CsCu2F7 (I4/mmm, #139) by r²SCAN -> net magnetization 0.00 μ_B/atom